Calculated properties

When Pu3Rb3Se8Sn (R-3m) is calculated with r2SCAN+rVV10, the occupied Sn 5s band center relative to the Fermi level is -7.13 eV, the Sn 5p orbital occupancy per atom is 1.9, the Se 4p orbital occupancy per atom is 4.6 and the occupied Se 4p band center relative to the Fermi level is -2.48 eV.